First-principles data

YIr2P2 in P4/nmm was studied in LDA, where its density of states N(E) averaged over approximately E_F ± 0.2 eV equals 0.383 states/eV per atom. The (010) surface of VPd11 in Cmmm (5.8 Å film) was studied in HSEsol, where its density of states N(E) averaged over approximately E_F ± 0.2 eV equals 0.726 states/eV per atom. The (100) surface of BaAu2BiSb in P4/nmm (9.9 Å film) was studied in WC, where its density of states N(E) averaged over approximately E_F ± 0.2 eV equals 0.387 states/eV per atom. A (1 1 0) slab of In5Ag in P4/mmm (d_slab = 6.9 Å) was studied in rMS-RPBEl (remark: doubtful), where its density of states N(E) averaged over approximately E_F ± 0.2 eV equals 0.318 states/eV per atom.